First-principles data

Task: estimate the rev-vdW-DF2 result for an adlayer of iPr-dad on Al/Co-terminated CoAl(110) (1.6 nm² cell, iPr-dad: 1,4-diisopropyl-1,4-diazabutadiene) (remark: not checked against measurements).
Answer: average E_ads at 0.6 adsorbates/nm², negative for exothermic adsorption -3.12 eV, average E_ads at 1.3 adsorbates/nm², negative for exothermic adsorption -3.16 eV and average E_ads at 1.9 adsorbates/nm², negative for exothermic adsorption -2.75 eV

Q: What does RPBE//rev-vdW-DF2 give for NO overlayer on CoSi(100) with both Co and Si exposed (supercell area of 1.17 nm²) (remark: not checked against measurements; a forced packing, past saturation)?
A: The average E_ads at 15.4 adsorbates/nm², negative for exothermic adsorption is -0.44 eV.

Q: What does optB88-vdW//rev-vdW-DF2 give for NO* on Ru(10-15) (supercell area of 1.35 nm²)?
A: The average E_ads at 11.8 adsorbates/nm², negative for exothermic adsorption is -2.61 eV, the average E_ads at 13.3 adsorbates/nm², negative for exothermic adsorption is -2.45 eV, the average E_ads at 14.8 adsorbates/nm², negative for exothermic adsorption is -2.31 eV and the average E_ads at 17.7 adsorbates/nm², negative for exothermic adsorption is -1.88 eV.

Q: What does RPBE//rev-vdW-DF2 give for AlCl* on Mo(111) (supercell area of 1.2 nm²) (remark: not checked against measurements)?
A: The average E_ads at 2.5 adsorbates/nm², negative for exothermic adsorption is -3.07 eV, the average E_ads at 3.3 adsorbates/nm², negative for exothermic adsorption is -3.07 eV, the average E_ads at 4.2 adsorbates/nm², negative for exothermic adsorption is -3.01 eV, the average E_ads at 5.0 adsorbates/nm², negative for exothermic adsorption is -2.91 eV, the average E_ads at 5.8 adsorbates/nm², negative for exothermic adsorption is -2.83 eV and the average E_ads at 7.5 adsorbates/nm², negative for exothermic adsorption is -2.71 eV.

Q: What does RPBE//rev-vdW-DF2 give for NO-covered Si-terminated tetragonal MoSi₂(112) (supercell area of 1.24 nm²) (remark: not checked against measurements; the surface itself rearranges; at best metastable in rev-vdW-DF2)?
A: The average E_ads at 6.5 adsorbates/nm², negative for exothermic adsorption is -1.77 eV.

Task: estimate the RPBE//rev-vdW-DF2 result for an adlayer of chd on Rh(111) (1.57 nm² cell, chd: 1,3-cyclohexadiene) (remark: not checked against measurements; at best metastable in rev-vdW-DF2; a forced packing, past saturation).
Answer: average E_ads at 4.5 adsorbates/nm², negative for exothermic adsorption 1.24 eV

Task: estimate the rev-vdW-DF2 result for a layer of surface-bound NO on (131)-oriented C54-TiSi₂ with silicon–titanium termination (unit cell with a < b < c) (supercell area of 1.11 nm²) (remark: not checked against measurements).
Answer: average E_ads at 0.9 adsorbates/nm², negative for exothermic adsorption -3.75 eV, average E_ads at 3.6 adsorbates/nm², negative for exothermic adsorption -3.35 eV, average E_ads at 5.4 adsorbates/nm², negative for exothermic adsorption -2.98 eV and average E_ads at 10.9 adsorbates/nm², negative for exothermic adsorption -2.25 eV

Task: estimate the RPBE//rev-vdW-DF2 result for an adlayer of cod on Al/Ir-terminated IrAl(110) (1.79 nm² cell, cod: 1,5-cyclooctadiene) (remark: not checked against measurements).
Answer: average E_ads at 0.6 adsorbates/nm², negative for exothermic adsorption -0.14 eV, average E_ads at 1.1 adsorbates/nm², negative for exothermic adsorption 0.03 eV, average E_ads at 1.7 adsorbates/nm², negative for exothermic adsorption 0.12 eV, average E_ads at 2.2 adsorbates/nm², negative for exothermic adsorption 0.18 eV, average E_ads at 2.8 adsorbates/nm², negative for exothermic adsorption 0.27 eV and average E_ads at 3.4 adsorbates/nm², negative for exothermic adsorption 0.72 eV

Task: estimate the rev-vdW-DF2 result for a NO adsorbate layer on the Al-terminated (110) surface of γ-TiAl (supercell area of 1.37 nm²) (remark: not checked against measurements; at best metastable in rev-vdW-DF2).
Answer: average E_ads at 4.4 adsorbates/nm², negative for exothermic adsorption -3.43 eV and average E_ads at 9.5 adsorbates/nm², negative for exothermic adsorption -3.02 eV

Task: estimate the r²SCAN+rVV10//rev-vdW-DF2 result for an adsorbed NO layer on Mo–N-terminated β-phase Mo₂N(001) (supercell area of 1.08 nm²) (remark: not checked against measurements).
Answer: average E_ads at 0.9 adsorbates/nm², negative for exothermic adsorption -3.85 eV, average E_ads at 1.9 adsorbates/nm², negative for exothermic adsorption -3.84 eV, average E_ads at 2.8 adsorbates/nm², negative for exothermic adsorption -3.77 eV, average E_ads at 5.6 adsorbates/nm², negative for exothermic adsorption -3.38 eV, average E_ads at 10.2 adsorbates/nm², negative for exothermic adsorption -2.70 eV and average E_ads at 11.1 adsorbates/nm², negative for exothermic adsorption -2.60 eV

Task: estimate the optB88-vdW//rev-vdW-DF2 result for CO adlayer on the Al-terminated θ-CuAl₂(001) surface (supercell area of 1.46 nm²) (remark: not checked against measurements; the surface itself rearranges).
Answer: average E_ads at 5.5 adsorbates/nm², negative for exothermic adsorption -1.11 eV and average E_ads at 17.1 adsorbates/nm², negative for exothermic adsorption -0.71 eV

Q: What does RPBE//rev-vdW-DF2 give for adsorbed C₂H₄ on Si-terminated IrSi(011), with lattice axes ordered b < a < c (supercell area of 1.57 nm²) (remark: not checked against measurements; lies above a mixture of thinner and denser layers in rev-vdW-DF2)?
A: The average E_ads at 1.9 adsorbates/nm², negative for exothermic adsorption is -0.48 eV, the average E_ads at 2.5 adsorbates/nm², negative for exothermic adsorption is -0.49 eV and the average E_ads at 3.8 adsorbates/nm², negative for exothermic adsorption is -0.47 eV.

Q: What does rev-vdW-DF2 give for an adlayer of CH3 on Ir(211) (1.09 nm² cell) (remark: the surface itself rearranges; at best metastable in rev-vdW-DF2; a forced packing, past saturation)?
A: The average E_ads at 13.7 adsorbates/nm², negative for exothermic adsorption is -1.48 eV.

Q: What does r²SCAN+rVV10//rev-vdW-DF2 give for an overlayer of NH₃ species on the ScSi(010) slab terminated by both Sc and Si atoms (bulk axes c < a < b) (supercell area of 1.16 nm²) (remark: not checked against measurements; the program warned about an electronic state)?
A: The average E_ads at 5.2 adsorbates/nm², negative for exothermic adsorption is -1.01 eV, the average E_ads at 6.9 adsorbates/nm², negative for exothermic adsorption is -0.98 eV and the average E_ads at 7.7 adsorbates/nm², negative for exothermic adsorption is -0.86 eV.

Task: estimate the rev-vdW-DF2 result for an adlayer of PF3 on Ru/Si-terminated CsCl-type RuSi(110) (0.97 nm² cell) (remark: not checked against measurements; at best metastable in rev-vdW-DF2; a forced packing, past saturation).
Answer: average E_ads at 7.2 adsorbates/nm², negative for exothermic adsorption -0.29 eV

Task: estimate the RPBE//rev-vdW-DF2 result for the C₆H₆ adlayer on the Si-terminated Mo₅Si₃(110) surface (supercell area of 1.68 nm²) (remark: not checked against measurements).
Answer: average E_ads at 4.2 adsorbates/nm², negative for exothermic adsorption 0.35 eV

Task: estimate the optB88-vdW//rev-vdW-DF2 result for NH₃ overlayer on TiN(100) with both N and Ti exposed (supercell area of 1.07 nm²) (remark: not checked against measurements).
Answer: average E_ads at 0.9 adsorbates/nm², negative for exothermic adsorption -0.89 eV, average E_ads at 3.7 adsorbates/nm², negative for exothermic adsorption -0.83 eV, average E_ads at 5.6 adsorbates/nm², negative for exothermic adsorption -0.81 eV, average E_ads at 7.5 adsorbates/nm², negative for exothermic adsorption -0.73 eV and average E_ads at 11.2 adsorbates/nm², negative for exothermic adsorption -0.52 eV

Q: What does r²SCAN+rVV10//rev-vdW-DF2 give for NO overlayer on Al₃Sc(111) with both Al and Sc exposed (supercell area of 1.16 nm²) (remark: not checked against measurements; at best metastable in rev-vdW-DF2)?
A: The average E_ads at 6.9 adsorbates/nm², negative for exothermic adsorption is -2.87 eV.

Q: What does rev-vdW-DF2 give for an adlayer of CH3 on N-terminated ε-TaN(10-11) (1.12 nm² cell) (remark: not checked against measurements)?
A: The average E_ads at 0.9 adsorbates/nm², negative for exothermic adsorption is -2.75 eV, the average E_ads at 3.6 adsorbates/nm², negative for exothermic adsorption is -2.78 eV, the average E_ads at 5.4 adsorbates/nm², negative for exothermic adsorption is -2.62 eV, the average E_ads at 7.1 adsorbates/nm², negative for exothermic adsorption is -2.52 eV, the average E_ads at 8.9 adsorbates/nm², negative for exothermic adsorption is -2.27 eV and the average E_ads at 10.7 adsorbates/nm², negative for exothermic adsorption is -2.07 eV.

Task: estimate the optB88-vdW//rev-vdW-DF2 result for the NO adlayer on the Si-terminated NbSi₂(10-12) surface (supercell area of 1.53 nm²) (remark: not checked against measurements; the surface itself rearranges; at best metastable in rev-vdW-DF2).
Answer: average E_ads at 0.7 adsorbates/nm², negative for exothermic adsorption -2.86 eV, average E_ads at 2.6 adsorbates/nm², negative for exothermic adsorption -2.69 eV, average E_ads at 7.2 adsorbates/nm², negative for exothermic adsorption -2.47 eV, average E_ads at 7.8 adsorbates/nm², negative for exothermic adsorption -2.36 eV, average E_ads at 9.8 adsorbates/nm², negative for exothermic adsorption -2.19 eV and average E_ads at 10.4 adsorbates/nm², negative for exothermic adsorption -2.02 eV

Q: What does rev-vdW-DF2 give for an adlayer of PF3 on Ni/Si-terminated NiSi(111) (1.16 nm² cell) (remark: not checked against measurements)?
A: The average E_ads at 0.9 adsorbates/nm², negative for exothermic adsorption is -0.84 eV, the average E_ads at 1.7 adsorbates/nm², negative for exothermic adsorption is -0.82 eV, the average E_ads at 2.6 adsorbates/nm², negative for exothermic adsorption is -0.82 eV, the average E_ads at 3.5 adsorbates/nm², negative for exothermic adsorption is -0.76 eV, the average E_ads at 4.3 adsorbates/nm², negative for exothermic adsorption is -0.65 eV and the average E_ads at 5.2 adsorbates/nm², negative for exothermic adsorption is -0.49 eV.

Task: estimate the RPBE//rev-vdW-DF2 result for an adlayer of NO on Al/Ni-terminated NiAl(110) (0.94 nm² cell) (remark: not checked against measurements).
Answer: average E_ads at 1.1 adsorbates/nm², negative for exothermic adsorption -1.06 eV, average E_ads at 2.1 adsorbates/nm², negative for exothermic adsorption -1.00 eV, average E_ads at 4.3 adsorbates/nm², negative for exothermic adsorption -0.87 eV, average E_ads at 5.3 adsorbates/nm², negative for exothermic adsorption -0.84 eV, average E_ads at 13.8 adsorbates/nm², negative for exothermic adsorption -0.65 eV and average E_ads at 14.9 adsorbates/nm², negative for exothermic adsorption -0.56 eV

Task: estimate the rev-vdW-DF2 result for NH₃* on Pt(111) (supercell area of 1.29 nm²) (remark: at best metastable in rev-vdW-DF2).
Answer: average E_ads at 6.2 adsorbates/nm², negative for exothermic adsorption -0.56 eV

Q: What does r²SCAN+rVV10//rev-vdW-DF2 give for the NO adlayer on the Si-terminated NiSi₂(111) surface (supercell area of 1.15 nm²) (remark: not checked against measurements; the surface itself rearranges; lies above a mixture of thinner and denser layers in rev-vdW-DF2; may be too high, as it was run without spin)?
A: The average E_ads at 3.5 adsorbates/nm², negative for exothermic adsorption is -1.72 eV and the average E_ads at 5.2 adsorbates/nm², negative for exothermic adsorption is -1.98 eV.